Simulation summary

Within r2SCAN meta-GGA, trigonal ordered Sn0.25Si0.25Ge0.5 (P3m1) (-2.4% [11-20] uniaxial strain) is found to have a lowest optical phonon at the zone centre (negative if imaginary) of 43.86 cm⁻¹. orthorhombic Ge2 O6 Ti1 Zr1 (Pmm2) was studied in PBE0, where its calculated band gap equals 3.31 eV. Within r2SCAN+SOC, trigonal Ge2 Sc2 Te5 (P-3m1) is found to have a hole mass (harmonic mean over directions) of 0.263 m_e. Within LAK, tetragonal Cr1 N2 Ta1 (P4/mmm) (remark: doubtful) is found to have a mean Fermi velocity of 6.507 10⁵ m/s.